Simulation summary

We ran r2SCAN+D3(BJ) on trigonal As1 Ga2 In2 N3 (#156) and found that its volume is 16.1 Å³ per atom. When tetragonal Hf1 O6 Pb1 Sr1 Ti1 (#82) (+2% biaxial strain in the (100) plane) is calculated with DFT (PBE), the energy relative to the unstrained cell is 7.029 meV/atom and the mean in-plane stress, positive in tension is 3.926 GPa.